Computed values

[GGA-PBE] (100)-oriented AlGaP2 surface (#31), thickness t = 3.8 Å: CBM depth below vacuum = 3.62 eV
[GGA-PBE] (11-20)-oriented ZnGeN2 surface (#156), thickness t = 6.4 Å: CBM depth below vacuum = 4.85 eV
[HSE03] (010)-oriented Al2In3PAs4 surface (#8), thickness t = 8.4 Å: CBM depth below vacuum = 3.73 eV
[PBE+D3(BJ)] Ga2SeS (#156), atomically thin sheet, number of layers: 3 (remark: doubtful): CBM depth below vacuum = 4.53 eV
[HSE06@PBE] (110)-oriented β-Y2Si2O7 surface (#12), thickness t = 5.4 Å: CBM depth below vacuum = 2.01 eV
[LDA] Mo2SeTe3 (#11), atomically thin sheet, 1L (remark: doubtful): CBM depth below vacuum = 4.04 eV
[HSE06@PBE] Al5InTe3Se3, sheet (remark: doubtful): CBM depth below vacuum = 3.32 eV
[GGA-PBE] SrS, (001)-oriented film, t ≈ 12 Å, outermost Sr atoms replaced with Pb: CBM depth below vacuum = 3.24 eV